| compound | symmetry | case | functional | remark | E<sub>vac</sub> − E<sub>CBM</sub> (semilocal DFT) [eV] | ionization potential (semilocal DFT) [eV] | experiment |
|---|---|---|---|---|---|---|---|
| Sn<sub>3</sub>BaS<sub>4</sub> (11-1) | Pm | - | r2SCAN+rVV10 | - | 3.05 | 3.96 | - |
| Li<sub>2</sub>SiO<sub>3</sub> (100) | Cmc2<sub>1</sub> | - | r2SCAN | - | 0.15 | 6.21 | - |
| In<sub>2</sub>CdGeN<sub>4</sub> (110) | I-42m | - | r2SCAN+rVV10 | edges about 0.5 eV higher on a face of like energy | 5.26 | 5.70 | - |
| CdBaAsF (102) | P4/nmm | - | r2SCAN+rVV10 | - | 2.40 | 3.69 | - |
| BeCdS<sub>2</sub> (010) | Pna2<sub>1</sub> | - | r2SCAN+rVV10 | - | 3.32 | 6.44 | - |
| Ga<sub>2</sub>SrAs<sub>2</sub>O<sub>7</sub> (0001) | R32 | - | r2SCAN+rVV10 | about 2.0 eV more on a face of like energy | 0.03 | 4.49 | - |
| AlCsO<sub>2</sub> (111) | Fd-3m | - | r2SCAN+rVV10 | from the mean of two faces 1.7 eV apart; about 0.6 eV less on a face of like energy | -0.90 | 4.62 | - |
| LaAsO<sub>3</sub> (11-1) | P2<sub>1</sub>/m | - | r2SCAN+rVV10 | - | 2.49 | 5.63 | - |
| powellite (MoCaO<sub>4</sub>) | - | (001) slab | r2SCAN | - | 3.99 | 7.79 | - |
| Mg<sub>2</sub>Te<sub>3</sub>O<sub>8</sub> (110) | C2/c | - | r2SCAN | about 0.3 eV less on a face of like energy | 2.51 | 6.44 | - |
| BiLiO<sub>2</sub> (001) | P4/nmm | - | r2SCAN+rVV10 | the crystal distorts in a learned potential | 3.34 | 4.39 | - |
| ferroelectric NbLiO<sub>3</sub> (11-20) | - | - | r2SCAN+rVV10 | - | 4.41 | 8.41 | NbLiO3 (R3c): electron affinity 1.5 eV |
| KTaO3 | Pm-3m | (100) surface | r2SCAN+rVV10 | about 2.0 eV more on a face of like energy | 2.19 | 4.82 | - |
| CdGaSbTe | Pmn21 | (010) surface | r2SCAN+rVV10 | - | 4.10 | 4.80 | - |
| CdBeSi<sub>2</sub>P<sub>4</sub> (100) | I-4 | - | r2SCAN | - | 3.97 | 5.59 | - |
| Cd2MnO4 | Pbam | (101) surface | r2SCAN+rVV10 | - | 3.92 | 5.45 | - |
| ScY<sub>3</sub>O<sub>6</sub> (21-34) | R-3 | - | r2SCAN+rVV10 | - | 0.44 | 5.59 | - |
| Sn<sub>2</sub>HgMgP<sub>4</sub> (100) | I-4 | - | r2SCAN+rVV10 | - | 4.65 | 5.64 | - |
| mullite-type Al<sub>4</sub>Bi<sub>2</sub>O<sub>9</sub> (010) | - | - | r2SCAN | about 0.3 eV less on a face of like energy | 2.44 | 5.85 | - |
| alpha-Hf2O(PO4)2 | C2/m | (10-1) surface | r2SCAN+rVV10 | - | 1.90 | 7.49 | - |
| Cd<sub>2</sub>HgTe<sub>2</sub>Se (110) | Cmc2<sub>1</sub> | - | r2SCAN+rVV10 | - | 4.87 | 5.46 | - |
| SnGeO<sub>4</sub> (110) | Cmmm | - | r2SCAN+rVV10 | - | 6.71 | 8.20 | - |
| Rb<sub>2</sub>SrSe<sub>2</sub>O<sub>6</sub> (0001) | R-3m | - | r2SCAN+rVV10 | - | -0.19 | 4.52 | - |
| TaSr<sub>2</sub>O<sub>3</sub>N (001) | Immm | - | r2SCAN+rVV10 | - | 1.58 | 2.62 | - |
| YAl3N4 | Cm | (010) surface | r2SCAN+rVV10 | - | 1.08 | 4.04 | - |
| AlGaP<sub>2</sub> (100) | P-4m2 | - | r2SCAN+rVV10 | - | 3.94 | 5.73 | - |
| InZn<sub>3</sub>AgS<sub>5</sub> (021) | P1 | - | r2SCAN+rVV10 | a learned potential puts a cut that couldn't be used 0.09 J/m² lower | 4.41 | 6.14 | - |
| α-CoV2O6 | C2/m | (201) surface | r2SCAN+rVV10 | - | 6.16 | 7.50 | - |
| Ta<sub>2</sub>BaO<sub>6</sub> (100) | Pmma | - | r2SCAN | from the mean of two faces 1.2 eV apart | 2.88 | 5.96 | - |
| AgCd2AlTe4 | I-42m | (110) surface | r2SCAN+rVV10 | about 0.3 eV less on a face of like energy | 3.89 | 5.44 | - |
| LuAP (AlLuO<sub>3</sub>) | - | (100) slab | r2SCAN+rVV10 | about 0.6 eV less on a face of like energy | 0.35 | 7.15 | - |
| AlInCdTe<sub>4</sub> (102) | I-4 | - | r2SCAN+rVV10 | about 0.3 eV more on a face of like energy | 4.04 | 5.75 | - |